First-principles data

| Compound | Symmetry | Functional | Remark | Hole effective mass (harmonic mean over directions) [m0] |
|---|---|---|---|---|
| VFe4AlSi2 | R-3m | GGA-PBEsol | doubtful: the gap is so narrow that the bands may be inverted | 0.322 |